formula & symmetry & method & average volume per atom [Å³/atom] \\
\hline
EuAl2Ge & Pnma & r2SCAN meta-GGA & 21.6 \\